Calculated properties

* Sn2FeBa3O9 (P-3m1, #164), V_Ba (q = 0) defect (site 1 of 2), 30 atoms/cell: r²SCAN mean outward NN displacement Δr around the defect 0.036 angstrom, largest host-atom relaxation distance 0.094 angstrom